formula & system & theory & remark & result \\
\hline
Si-I & complex formed by a sulfur substitutional and a bismuth substitutional (SSi–BiSi), charge +1, atom: S with 3 Si at 2.30 Å, part of the defect & PBEsol ΔSCF on r2SCAN geometries & such values missed their lab check, which had only other elements; one k-point can split like atoms by about 0.3 eV; less sure, as charge may have moved towards the hole & S 2p BE shift referenced to the sulfur-on-silicon defect with charge 0 0.14 eV \\
2H-MoS2 & substitutional tungsten on the molybdenum site (WMo), 2H polytype, at the measured lattice, charge 0, atom: S with 1 W at 2.40 Å and 2 Mo at 2.41 Å, 2.4 Å from the defect & HSE06 ΔSCF on r2SCAN geometries & such values missed their lab check, which had only other elements & ΔBE(S 2p) vs. defect-free bulk 0.06 eV \\